With transition-state theory on r2SCAN+rVV10, we obtain for the reaction Ru(EtCp)2 → C14H17Ru* + H* (by C-H scission; Ru(EtCp)2 = bis(ethylcyclopentadienyl)ruthenium) at a full inhibitor layer of 1-octanethiol (bound by OctSH → C8H17S* + ½ H2; 6.1 per nm²) on Cu(111) (clean surface) (cell footprint 1.48 nm², gas pressure set to 10 Pa) (remark: not checked against measurements; a structure isn't fully relaxed; a surface atom is drawn up, over an unknown barrier; from a constrained structure, not a true saddle; the final products' energy is unknown; with estimated vibrations) a log10 of the net rate per site in s⁻¹, ignoring competing reactions (150 °C) of -106.7, a log10 of the net rate per site in s⁻¹, ignoring competing reactions (250 °C) of -86.4 and a log10 of the net rate per site in s⁻¹, ignoring competing reactions (350 °C) of -72.6. With transition-state theory on ωB97M-V//r2SCAN+rVV10, we obtain for the reaction [C2H3O2]* + Hf(MeCp)2Me(OMe) → Me* + [C2H3O2]Hf(MeCp)2(OMe)* (Hf(MeCp)2Me(OMe) = methoxo(methyl)bis(methylcyclopentadienyl)hafnium) at a full inhibitor layer of acetic acid (bound by AcOH + OH* → C2H3O2* + H2O; 6.7 per nm²) on amorphous HfO2 with 6.7 OH per 100 Å² of surface (cell footprint 1.19 nm², gas pressure set to 10 Pa) (remark: not checked against measurements; one patch of a glass that a learned potential made; other bonds change too; the product can fall back, so it assumes a further step that takes 1 s; with estimated vibrations) a log10 of the net rate per site in s⁻¹, ignoring competing reactions (150 °C) of -25.8, a log10 of the net rate per site in s⁻¹, ignoring competing reactions (250 °C) of -24.2 and a log10 of the net rate per site in s⁻¹, ignoring competing reactions (350 °C) of -23.0.